DFT results

## bare MgO (100) substrate, surface Mg atom (bonded to 3 O, and to F of the adsorbate; 0.6 Å above the adsorbate-free surface's top heavy atom) beside reacted F2 (split into 2 × F (on Mg)), surface coverage 0.71 nm⁻²
HSE06 ΔSCF on r²SCAN+rVV10 geometries results
remark: its lab check passed, but had no case like this; other products may be lower
core-level Mg 2p3/2 binding-energy shift (relative to the substrate's own line): 1.33 eV